Calculated properties

ZrSn3S8 (R-3m), +1.5% biaxial strain in the (0001) plane by PET-OMat-S+D3(BJ) (machine-learned potential) (remark: without LO-TO splitting) => highest optical phonon frequency at Γ 317 cm^-1